Calculated properties

Crystal	Case	Method	Remark	Free-surface segregation energy from an interstitial site in bulk Mo (negative if bound) (solute at its most stable site on either fracture surface) [eV]
hydrogen at the Σ13 (510)[001] symmetric tilt boundary of body-centered cubic Mo	area per solute atom of 0.76 nm²	DFT (r2SCAN)	not checked against measurements	-1.41